{"formula": "monoclinic ZrO2", "sg": "P21/c", "case": "interstitial H, charge 0, spin 1/2, about C1 symmetry, nucleus: Zr with 7 O at 2.08 to 2.26 Å, 3.24 Å from the atom with the most spin", "xc": "DD-PBE0 on HSE06 geometries", "remark": "not checked against measurements; this charge is never the stable one", "quadrupole interaction constant eQV_zz/h for zirconium-91 [MHz]": -14.4}
{"formula": "ordered Hf0.5Zr0.5O2", "sg": "Pc", "case": "vacancy on the zirconium sublattice (V_Zr), polar orthorhombic phase, Hf and Zr in alternate (001) planes, charge -3, spin 1/2, about C1 symmetry, nucleus: Zr with 7 O at 2.03 to 2.28 Å, 3.2 Å from the atom with the most spin", "xc": "HSE06 hybrid DFT", "remark": "this charge is never the stable one", "quadrupole interaction constant eQV_zz/h for zirconium-91 [MHz]": -19.9, "EFG asymmetry parameter η": 0.65, "N↑ − N↓ in the atom's Voronoi cell [electrons]": -0.003, "d-orbital spin population in the atom's PAW sphere [electrons]": -0.002}
{"formula": "alpha-quartz SiO2", "sg": "P3221", "case": "interstitial oxygen paired with zirconium at the silicon position (O_i–Zr_Si), charge +2, spin 1, about C1 symmetry, nucleus: Zr with 5 O at 1.89 to 2.36 Å, part of the defect, 3.45 Å from the atom with the most spin", "xc": "PBEsol on HSE06 geometries", "remark": "the sign means little, as η is near 1", "quadrupole interaction constant eQV_zz/h for zirconium-91 [MHz]": 30.7}
{"formula": "diamond cubic Si", "sg": "Fd-3m", "case": "interstitial Zr, charge +1, spin 3/2, about Td symmetry, nucleus: Zr with 10 Si at 2.52 to 2.81 Å, part of the defect and with the most spin", "xc": "HSE06 hybrid DFT", "remark": "not checked against measurements", "quadrupole interaction constant eQV_zz/h for zirconium-91 [MHz]": 0.00}